With r2SCAN+rVV10, we obtain for zirconium monobromide (No. 166) a stiffness matrix element C11 of 98.5 GPa, a stiffness matrix element C12 of 62.8 GPa, a stiffness matrix element C13 of 12.0 GPa, a stiffness matrix element C33 of 52.5 GPa, a stiffness matrix element C44 of 9.5 GPa and a stiffness matrix element C14 of -0.9 GPa. Calculations on NaHg2MnCl8 (No. 2) with r2SCAN+U+rVV10 yield a hole effective mass at 2° from [011] of 0.74 mₑ, a hole effective mass at 13° from [110] of 2.5 mₑ and a hole effective mass at 7° from [1−11] of 17 mₑ. Calculations on U4Ru7As6 (No. 229) with DFT (r2SCAN) yield a compression modulus of 176 GPa. Calculations on Sr2LaGaO (No. 123) with r2SCAN+rVV10 yield a reflectance at a wavelength of 450 nm of 45 %, a reflectance at a wavelength of 550 nm of 46 %, a reflectance at a wavelength of 633 nm of 50 % and a reflectance at a wavelength of 650 nm of 50 %. With r2SCAN+U+rVV10, we obtain for RbCuRhCl6 (C2) a magnetic moment at the Cu site of 0.60 μ_B. With DFT (r2SCAN), we obtain for K2MgNpO6 (No. 225) an average Bader volume per K atom of 16.7 Å³, an average Bader volume per Mg atom of 4.8 Å³, an average Bader volume per Np atom of 12.7 Å³ and an average Bader volume per O atom of 14.3 Å³. Calculations on C14H14N2O3 (No. 2) with r2SCAN+rVV10 yield an effective mass mn* for electrons 5° away from [110] of 1.4 mₑ and an effective mass mn* for electrons 25° away from [1−10] of 22 mₑ. With r2SCAN shifted to the HSE06 gap, we obtain for TlBi(SO4)2 (R-3) a direct-transition absorption onset at α = 1 × 10⁴ cm⁻¹ of 5.57 eV, a theoretical optical absorption onset relative to Eg of 0.03 eV, a direct-transition absorption onset at α = 10 × 10⁴ cm⁻¹ of 5.72 eV, an absorption coefficient at 589 nm from direct transitions of 0.00 per μm and an ideal solar cell efficiency for a 0.5 μm thick absorber with direct absorption only of 0.0 %. With r2SCAN+rVV10, we obtain for Ra2PBr (No. 166) a mean atomic volume of 40 Å^3/atom. Calculations on LaCeO2I2 (No. 99) with r2SCAN+rVV10 yield an energy above the hull (EAH) of 1 meV/atom, an atomization energy per atom of 5.91 eV atom⁻¹, a theoretical density of 6.02 g/cm³ and a formation enthalpy with spin-orbit coupling of -3.038 eV atom⁻¹. Calculations on Nd3Si2O8Cl (No. 15) with r2SCAN shifted to the HSE06 gap yield a refractive index extrapolated to infinite wavelength of 1.84, a high-frequency relative permittivity of 3.39, a refractive index n (λ = 589 nm) of 1.86, a long-wavelength birefringence of 0.028, a 589 nm birefringence of 0.030 and an Abbe number (νd) of 54. Calculations on BiMg30MnO32 (No. 123) with r2SCAN+U yield a magnitude of the Mn spin magnetic moment with spin-orbit coupling of 4.19 μ_B. Calculations on MnAg2Au8 (No. 12) with DFT (r2SCAN) yield a magnetic moment at the Mn site of 4.34 μ_B. Calculations on Sc10Ga3Sb3 (No. 189) with DFT (r2SCAN) yield a ⟨q_Bader⟩(Sc) of 1.29 e, a ⟨q_Bader⟩(Ga) of -2.23 e and a ⟨q_Bader⟩(Sb) of -2.05 e. Calculations on rubidium tetrachlorozincate (No. 62) with r2SCAN+rVV10 yield a Vzz at the Zn nucleus of 0.90 ×10²¹ V/m², an EFG asymmetry parameter η at the Zn site of 0.85, a magnitude of CQ(Zn) of 2.64 MHz and a highest Zn NQR frequency of 0.716 MHz. With DFT (r2SCAN), we obtain for GdRh3Si2 (P6/mmm) a net magnetization of 0.86 T and a spin polarization at the Fermi level of 3 %. With r2SCAN+rVV10, we obtain for C7H5FN3S4 (No. 113) a mean atomic volume of 12 Å^3/atom. With r2SCAN+rVV10, we obtain for CsMnS2 (C2/m) a largest sphere-integrated spin magnetic moment of 3.19 μ_B. Calculations on Mg2IrZn2 (C2/c) with DFT (r2SCAN) yield an occupation n_5d per Ir atom of 8.7, an occupied Ir 5d band center relative to the Fermi level of -2.58 eV, an occupation n_3d per Zn atom of 10 and an occupied Zn 3d band center relative to the Fermi level of -7.56 eV. With r2SCAN shifted to the HSE06 gap, we obtain for chalcopyrite zinc tin phosphide (No. 122) a n(E ⊥ c) at 589 nm of 3.67 and a nc(589 nm) of 3.65. With DFT (r2SCAN), we obtain for HfNiB4 (No. 55) a mean atomic volume of 9 Å^3/atom. With r2SCAN+SOC, we obtain for MnPt3 (P63/mmc) an orbital magnetic moment of manganese with spins along c of 0.019 μ_B, an orbital magnetic moment of platinum with spins along c of 0.019 μ_B, an orbital contribution to the Mn magnetic moment with spins oriented along the a axis of 0.016 μ_B and an orbital contribution to the Pt magnetic moment with spins oriented along the a axis of 0.014 μ_B. Calculations on C8H18O12U (No. 2) with r2SCAN+rVV10 yield a Vzz at the U nucleus of 101 ×10²¹ V/m² and an EFG asymmetry parameter η at the U site of 0.20. Calculations on NbV5Ir2 (P-4m2) with DFT (r2SCAN) yield an electronic density of states at the Fermi level N(EF) of 0.50 per eV per atom.